First-principles data

## clean Ru(0001) compared with amorphous SiO₂ with an OH density of 4.1 nm⁻², initial uptake of TiI4 with no inhibitor, under 10 Pa of precursor
transition-state theory on r2SCAN+rVV10 (no better than guessing on published processes) results
remark: this method missed its lab check on sticking probabilities; first steps on ideal surfaces, not a film's selectivity; one patch of a glass that a learned potential made; the slab has a lower form; this approach missed its lab check on selectivity; uptake on Ru(0001) may be too high; uptake on SiO2 may be too low
log10 of the uptake rate ratio of Ru(0001) to SiO₂ at 250 °C: 2.6
log10 of the uptake rate ratio of Ru(0001) to SiO₂ at 400 °C: 3.3
log10 of the uptake rate ratio of Ru(0001) to SiO₂ at 550 °C: 3.7